Simulation summary

clean monoclinic HfO2(001) slab
functional: r²SCAN ΔSCF on r²SCAN+rVV10 geometries
remark: its lab check passed, but had no case like this; the surface is metastable, as it has a lower form; its calibration, in a metal, may not carry over
BE(Hf 4f7/2) relative to E_vac for interior atoms ~5 Å beneath the surface (single-line experimental calibration): 22.11 eV